DFT results

Task: estimate the DFT-r2SCAN result for a neutral In-site vacancy (site 2 of 2) in AlGaIn₄N₆ (space group R3) (24-site supercell, all Δμ = 0 relative to the elemental phases).
Answer: defect formation energy 5.90 eV

Q: What does SCAN give for a neutral As vacancy (next to 4 As, 4 Nb and 1 Ti) in TiNbSi2As2 (space group P4mm) (24-atom cell, from the pure elements) (remark: doubtful: it includes the strain energy of another functional's geometry)?
A: The defect formation energy is 3.03 eV.

Task: estimate the DFT (LDA) result for neutral interstitial Ca in Ca₃In₁₂Mg (space group P4/mmm) (32-site supercell, all Δμ = 0 relative to the elemental phases) (remark: doubtful: it includes the strain energy of another functional's geometry).
Answer: defect formation energy -0.56 eV

Q: What does DFT-PBEsol give for a neutral O-site vacancy (site 4 of 4) in monazite-type AsLaO₄ (space group P2₁/c) (24-site supercell, all Δμ = 0 relative to the elemental phases)?
A: The defect formation energy is 2.36 eV.

Task: estimate the DFT-r2SCAN result for a neutral Co-on-B antisite in Sc2Co6B (space group Fm-3m) (36-atom cell, from the pure elements) (remark: doubtful: the cells may be in different spin or electronic states, so their differences needn't come from the stated change).
Answer: defect formation energy -0.21 eV

Task: estimate the DFT (LDA) result for a neutral P-on-Ge antisite in Ca₂GeP₂ (space group Cmc2₁) (30-site supercell, all Δμ = 0 relative to the elemental phases) (remark: doubtful: it includes the strain energy of another functional's geometry).
Answer: defect formation energy 0.52 eV

Task: estimate the PET-OMat-S (machine-learned potential) result for a neutral In-on-Yb antisite in YbCoIn5 (space group P4/mmm) (28-atom cell, from the pure elements).
Answer: defect formation energy 2.55 eV

Q: What does DFT-r2SCAN give for neutral Cu in an interstitial position in As₂In₃Sb (space group P3̄m1) (24-site supercell, all Δμ = 0 relative to the elemental phases) (remark: doubtful: it includes the strain energy of another functional's geometry)?
A: The defect formation energy is 0.15 eV.

Q: What does PET-MAD-S 1.6 (machine-learned potential) give for a neutral In-on-Al antisite (site 2 of 2) in ordered In₀.₄Al₀.₆P (space group I4̄m2) (30-site supercell, all Δμ = 0 relative to the elemental phases)?
A: The defect formation energy is 0.73 eV.

Q: What does DFT-HSE06 give for a neutral Sr-on-Ir antisite in double perovskite CeIrO₆Sr₂ (40-site supercell, all Δμ = 0 relative to the elemental phases) (remark: doubtful: it includes the strain energy of another functional's geometry)?
A: The defect formation energy is -2.12 eV.

Task: estimate the vdW-DF2 result for a neutral Zn vacancy (next to 6 Ga and 4 Zn) in LaZn5Ga7 (space group C2) (26-atom cell, from the pure elements) (remark: doubtful: it includes the strain energy of another functional's geometry).
Answer: defect formation energy -1.12 eV

Task: estimate the DFT-HSE06 result for neutral H in an interstitial position in Si₆Sn (space group C2/m) (silicon-rich, 42 atoms/cell) (remark: doubtful: it includes the strain energy of another functional's geometry).
Answer: defect formation energy 1.75 eV

Task: estimate the AM05 result for a neutral In-on-Au antisite in AuInNi₂ (space group P4/mmm) (32-site supercell, all Δμ = 0 relative to the elemental phases) (remark: doubtful: it includes the strain energy of another functional's geometry).
Answer: defect formation energy 0.11 eV

Q: What does rev-vdW-DF2 give for a neutral Ge vacancy (5-fold site) in Sr2Ag4SnGe3 (space group P-4m2) (30-atom cell, from the pure elements) (remark: doubtful: it includes the strain energy of another functional's geometry)?
A: The defect formation energy is 0.88 eV.

Q: What does DFT-r2SCAN give for a neutral Ta-site vacancy (6-fold site) in Si₂Ta₃ (space group P4/mbm) (silicon-rich, 30 atoms/cell)?
A: The defect formation energy is 1.03 eV.

Q: What does DFT (LDA) give for a neutral S-site vacancy (site 2 of 3) in Cd₇S₅Se₂ (space group I4̄m2) (28-site supercell, all Δμ = 0 relative to the elemental phases) (remark: doubtful: it includes the strain energy of another functional's geometry)?
A: The defect formation energy is 3.09 eV.

Task: estimate the revTPSS result for a neutral Se vacancy (site 3 of 5) in SnGe7Se7Te (space group Pmm2) (32-atom cell, from the pure elements) (remark: doubtful: it includes the strain energy of another functional's geometry).
Answer: defect formation energy 2.09 eV

Q: What does DFT-r2SCAN give for a neutral Pd-site vacancy in InPd₂RhSn₂Y₃ (space group Cm) (27-site supercell, all Δμ = 0 relative to the elemental phases)?
A: The defect formation energy is 2.17 eV.

Q: What does DFT (LDA) give for a neutral Sc-on-Ru antisite in GaRuSc (space group P6̄2m) (27-site supercell, all Δμ = 0 relative to the elemental phases) (remark: doubtful: it includes the strain energy of another functional's geometry)?
A: The defect formation energy is 0.30 eV.

Q: What does MACE-MPA-0 (machine-learned potential) give for neutral interstitial Hg in CsHgRbSn (space group Amm2) (32-site supercell, all Δμ = 0 relative to the elemental phases)?
A: The defect formation energy is 0.23 eV.

Task: estimate the DFT-r2SCAN result for a neutral Hg-on-Se antisite (next to 1 Mg and 3 Zn) in MgHgZnSe3 (space group P3m1) (24-atom cell, from the pure elements).
Answer: defect formation energy 3.49 eV

Q: What does GAM give for a neutral Y-on-Zn antisite in CFeY₂Zn (space group P4/mmm) (30-site supercell, all Δμ = 0 relative to the elemental phases) (remark: doubtful: it includes the strain energy of another functional's geometry)?
A: The defect formation energy is 2.22 eV.

Q: What does DFT-HSE06 give for a neutral Li-site vacancy (next to 5 Li, 4 N and 1 V) in alpha-Li₇N₄V (48-site supercell, all Δμ = 0 relative to the elemental phases) (remark: doubtful: it includes the strain energy of another functional's geometry)?
A: The defect formation energy is 3.06 eV.

Task: estimate the DFT (LDA) result for a neutral P-site vacancy (site 1 of 3) in Al₇AsP₆ (space group Imm2) (28-site supercell, all Δμ = 0 relative to the elemental phases) (remark: doubtful: it includes the strain energy of another functional's geometry).
Answer: defect formation energy 4.08 eV